First-principles data

formula & symmetry & method & volume per atom [Å³ per atom] \\
\hline
KNaMg2Bi2 & P4mm & PBEsol & 30.9 \\